{"compound": "Ag2HgSiSe3Te", "space_group": "Cm", "method": "GGA-PBEsol", "mean atomic volume [Å^3/atom]": 26.3}
{"compound": "tetragonal Ca1 Hf1 Ir2 Nb1", "space_group": "I-4m2, #119", "method": "PET-OMat-S (machine-learned potential)", "mean atomic volume [Å^3/atom]": 21.6}
{"compound": "tetragonal In1 Mo1 O4", "space_group": "I41md, #109", "method": "HSE", "mean atomic volume [Å^3/atom]": 12.2}
{"compound": "monoclinic Cd1 Cu2 S1 Si1 Te3", "space_group": "Cm, #8", "method": "LDA", "mean atomic volume [Å^3/atom]": 24.6}